Simulation summary

Within rev-vdW-DF2, an adlayer of hfac on Ru(0001) (1.59 nm² cell, hfac: hexafluoroacetylacetonate) (remark: not checked against measurements; a forced packing, past saturation) is found to have a mean formation energy per adsorbate (3.8 per nm², against H2O(g), CH4(g), HF(g) and H2(g)) of 9.26 eV and a mean formation energy per adsorbate (4.4 per nm², against H2O(g), CH4(g), HF(g) and H2(g)) of 9.84 eV.
Within RPBE//rev-vdW-DF2, an adlayer of atomic O on Si-terminated C49-TiSi2(021) (axes a < c < b) (1.36 nm² cell) (remark: not checked against measurements; the surface itself rearranges; lies above a mixture of thinner and denser layers in rev-vdW-DF2; may be far too high, as forms that rebuild the surface were set aside) is found to have a mean formation energy per adsorbate (13.3 per nm², against O2(g)) of -3.18 eV.
Within rev-vdW-DF2, an adlayer of MoCp on Mo(321) (1.67 nm² cell) (remark: not checked against measurements; at best metastable in rev-vdW-DF2) is found to have a mean formation energy per adsorbate (3.0 per nm², against Mo(s), CH4(g) and H2(g)) of 3.85 eV.
Within r2SCAN+rVV10//rev-vdW-DF2, an adsorption layer of NH2 on the (10-11) facet of hexagonal MoSi2 with silicon termination (periodic surface cell of 1.07 square nanometres) (remark: not checked against measurements; the surface itself rearranges) is found to have a mean formation energy per adsorbate (7.5 per nm², against NH3(g) and H2(g)) of -0.91 eV, a mean formation energy per adsorbate (9.4 per nm², against NH3(g) and H2(g)) of -0.82 eV, a mean formation energy per adsorbate (11.2 per nm², against NH3(g) and H2(g)) of -0.77 eV, a mean formation energy per adsorbate (12.2 per nm², against NH3(g) and H2(g)) of -0.71 eV and a mean formation energy per adsorbate (13.1 per nm², against NH3(g) and H2(g)) of -0.60 eV.
an adlayer of atomic I on Si-terminated CoSi2(111) (1.12 nm² cell) was studied in RPBE//rev-vdW-DF2 (remark: not checked against measurements), where its mean formation energy per adsorbate (6.3 per nm², against I2(g)) equals -0.68 eV, its mean formation energy per adsorbate (7.2 per nm², against I2(g)) equals -0.58 eV and its mean formation energy per adsorbate (8.1 per nm², against I2(g)) equals -0.52 eV.